DFT results

According to DFT (r2SCAN), ordered LaZn2Ge0.5Si1.5 (space group P-4m2) has an average QTAIM charge of La of 1.53 e, an average QTAIM charge of Zn of -0.04 e, an average QTAIM charge of Ge of -0.62 e and an average QTAIM charge of Si of -0.77 e.
According to r2SCAN+rVV10, In6IrSe2S (space group P1) has an average QTAIM charge of In of 0.69 e, an average QTAIM charge of Ir of -1.26 e, an average QTAIM charge of Se of -0.94 e and an average QTAIM charge of S of -1.01 e.
According to r2SCAN+rVV10, Y8MgS4 (space group I4/m) has an average QTAIM charge of Y of 1.05 e, an average QTAIM charge of Mg of -1.29 e and an average QTAIM charge of S of -1.78 e.
At the DFT (r2SCAN) level, Cr5MnIr6 (space group Immm) shows an average QTAIM charge of Cr of 0.96 e, an average QTAIM charge of Mn of 0.82 e and an average QTAIM charge of Ir of -0.93 e.
According to DFT (r2SCAN), Ti3Bi (space group Cmcm) has an average QTAIM charge of Ti of 0.52 e and an average QTAIM charge of Bi of -1.55 e.
At the DFT (r2SCAN) level, Zr2V4Ga3N3 (space group C2/c) shows an average QTAIM charge of Zr of 1.63 e, an average QTAIM charge of V of 1.15 e, an average QTAIM charge of Ga of -0.83 e and an average QTAIM charge of N of -1.79 e.
According to r2SCAN+U, ZnFeSnO4 (space group P4122) has an average QTAIM charge of Zn of 1.35 e, an average QTAIM charge of Fe of 1.44 e, an average QTAIM charge of Sn of 2.53 e and an average QTAIM charge of O of -1.33 e.
According to DFT (r2SCAN), NiPtCu (space group I4mm) has an average QTAIM charge of Ni of 0.23 e, an average QTAIM charge of Pt of -0.41 e and an average QTAIM charge of Cu of 0.19 e.
At the DFT (r2SCAN) level, LaCu4Ag (space group F-43m) shows an average QTAIM charge of La of 1.39 e, an average QTAIM charge of Cu of -0.25 e and an average QTAIM charge of Ag of -0.37 e.
At the DFT (r2SCAN) level, Cu2MgTiSe4 (space group I-42m) shows an average QTAIM charge of Cu of 0.45 e, an average QTAIM charge of Mg of 1.65 e, an average QTAIM charge of Ti of 1.67 e and an average QTAIM charge of Se of -1.06 e.
According to r2SCAN+rVV10, La4AsP2S (space group Imma) has an average QTAIM charge of La of 1.68 e, an average QTAIM charge of As of -1.70 e, an average QTAIM charge of P of -1.78 e and an average QTAIM charge of S of -1.45 e.
At the r2SCAN+rVV10 level, GaRhO3 (space group Cmc21) shows an average QTAIM charge of Ga of 1.92 e, an average QTAIM charge of Rh of 1.38 e and an average QTAIM charge of O of -1.10 e.
At the DFT (r2SCAN) level, Ni4Be3Si (space group R-3m) shows an average QTAIM charge of Ni of -1.24 e, an average QTAIM charge of Be of 1.55 e and an average QTAIM charge of Si of 0.32 e.
According to r2SCAN+U, NaUGeO5 (space group C2/c) has an average QTAIM charge of Na of 0.91 e, an average QTAIM charge of U of 2.92 e, an average QTAIM charge of Ge of 2.47 e and an average QTAIM charge of O of -1.26 e.
According to DFT (r2SCAN), NbO2F (space group Imma) has an average QTAIM charge of Nb of 2.98 e, an average QTAIM charge of O of -1.12 e and an average QTAIM charge of F of -0.73 e.
According to DFT (r2SCAN), AgCrO4 (space group P21/c) has an average QTAIM charge of Ag of 0.90 e, an average QTAIM charge of Cr of 2.15 e and an average QTAIM charge of O of -0.76 e.
At the DFT (r2SCAN) level, Mn3C (space group Pnma) shows an average QTAIM charge of Mn of 0.51 e and an average QTAIM charge of C of -1.53 e.
At the r2SCAN+rVV10 level, C16H11NOS (space group Cc) shows an average QTAIM charge of C of 0.10 e, an average QTAIM charge of H of 0.07 e, an average QTAIM charge of O of -1.18 e, an average QTAIM charge of N of -1.29 e and an average QTAIM charge of S of 0.17 e.
At the r2SCAN+U level, LaMn3Ti4O12 (space group Im-3) shows an average QTAIM charge of La of 2.13 e, an average QTAIM charge of Mn of 1.55 e, an average QTAIM charge of Ti of 2.30 e and an average QTAIM charge of O of -1.33 e.
According to DFT (r2SCAN), Ta5Zn (space group P4/mmm) has an average QTAIM charge of Ta of 0.14 e and an average QTAIM charge of Zn of -0.69 e.
At the r2SCAN+rVV10 level, Ca4PuTe5 (space group I4/mmm) shows an average QTAIM charge of Ca of 1.47 e, an average QTAIM charge of Pu of 1.37 e and an average QTAIM charge of Te of -1.45 e.
At the DFT (r2SCAN) level, Cu2Au3In (space group Cmmm) shows an average QTAIM charge of Cu of 0.35 e, an average QTAIM charge of Au of -0.50 e and an average QTAIM charge of In of 0.80 e.
At the DFT (r2SCAN) level, LaMgRu (space group Cmce) shows an average QTAIM charge of La of 0.97 e, an average QTAIM charge of Mg of 1.33 e and an average QTAIM charge of Ru of -2.30 e.
At the DFT (r2SCAN) level, VFeNiGa (space group F-43m) shows an average QTAIM charge of V of 0.99 e, an average QTAIM charge of Fe of -0.31 e, an average QTAIM charge of Ni of -0.63 e and an average QTAIM charge of Ga of -0.05 e.
At the DFT (r2SCAN) level, Na2Hg2OsO6 (space group C2/m) shows an average QTAIM charge of Na of 0.88 e, an average QTAIM charge of Hg of 0.85 e, an average QTAIM charge of Os of 2.57 e and an average QTAIM charge of O of -1.01 e.
According to r2SCAN+rVV10, C3H3F3LiNO3S (space group P21/c) has an average QTAIM charge of F of -0.67 e.
According to r2SCAN+rVV10, TlPb2LaBr8 (space group P2/m) has an average QTAIM charge of Tl of 0.69 e, an average QTAIM charge of Pb of 1.23 e, an average QTAIM charge of La of 2.02 e and an average QTAIM charge of Br of -0.65 e.
According to DFT (r2SCAN), shannonite (Pb2O(CO3)) has an average QTAIM charge of Pb of 1.38 e, an average QTAIM charge of C of 2.33 e and an average QTAIM charge of O of -1.27 e.
At the DFT (r2SCAN) level, SrMgSi2P4 (space group I-4) shows an average QTAIM charge of Sr of 1.46 e, an average QTAIM charge of Mg of 1.63 e, an average QTAIM charge of Si of 2.11 e and an average QTAIM charge of P of -1.83 e.
According to DFT (r2SCAN), Ca3TaO6 (space group R-3) has an average QTAIM charge of Ca of 1.59 e, an average QTAIM charge of Ta of 3.00 e and an average QTAIM charge of O of -1.30 e.
At the r2SCAN+rVV10 level, Sr2Ca3As4 (space group P21/c) shows an average QTAIM charge of Sr of 1.38 e, an average QTAIM charge of Ca of 1.39 e and an average QTAIM charge of As of -1.73 e.
According to DFT (r2SCAN), CdSeO3 (space group Pnma) has an average QTAIM charge of Cd of 1.39 e, an average QTAIM charge of Se of 2.06 e and an average QTAIM charge of O of -1.15 e.